Calculated properties

Formula  Symmetry  Case  Functional  Result
titanium cobalt antimonide (Ti3Co4Sb3)  Imm2, #44  (010) slab  r2SCAN  surface energy γ 1.40 J m-2
ScFe  Pm-3m  -  r2SCAN  net magnetic moment μ 0.74 μ_B/atom